First-principles data

At the r2SCAN level, a (10-14)-oriented ilmenite-type MgSnO3 surface (R-3) shows a surface energy of 1.31 J/m².
At the r2SCAN level, triclinic Mg2V2O7 shows a bulk modulus of 88 GPa.
At the r2SCAN level, cubic Sr6HfSe8 (Fm-3m) shows a density of 4.68 g/cm³, an energy above competing phases of 14 meV/atom and a cohesive energy of 4.69 eV/atom.
At the HSE06 level, stannite Cu2ZnSnS4 shows a computed band gap of 1.26 eV.
According to an independent-particle absorption spectrum (r2SCAN, shifted to G0W0's gap), orthorhombic Na5AsSe4Br2 (Amm2) (gap: G0W0, wavelength: 589, thickness: 500) has a computed height of the onset of absorption above the band gap of 0.50 eV, a refractive index at 589 nm of 1.96 and a birefringence at 589 nm of 0.060.
According to r2SCANh, orthorhombic Ca2GeO4 (Pnma) has an electronic permittivity of 2.89, a lowest optical vibration at Γ of 70 cm⁻¹ and a highest vibration at Γ, with the longitudinal shift of 825 cm⁻¹.
At the Meep, on r2SCAN level, orthorhombic CaRuO4 (Pbcn) (gap: own, wavelength: 248, period: 100, width: 30, height: 150) shows a wire-grid extinction ratio at 248 nm of 17.2 dB and a wire-grid transmittance at 248 nm of 53 %.
According to Boltzmann equation in r2SCAN, monoclinic Zn2Al2S5 (P2_1) has a share of the lattice thermal conductivity that is tunnelling between modes at 300 K by the Boltzmann equation in r2SCAN of 1.46 %, a ratio of the best direction's lattice thermal conductivity to the worst's at 300 K by the Boltzmann equation in r2SCAN of 1.38, a lattice thermal conductivity in its worst direction at 300 K by the Boltzmann equation in r2SCAN of 7.60 W/(m K), a mean width of the phonons, as a share of their frequency, at 300 K by the Boltzmann equation in r2SCAN of 1.13 %, a mean lattice thermal conductivity at 300 K by the Boltzmann equation in r2SCAN of 8.85 W/(m K) and a mean lattice thermal conductivity in r2SCAN at 300 K in grains of 20 nm of 1.56 W/(m K).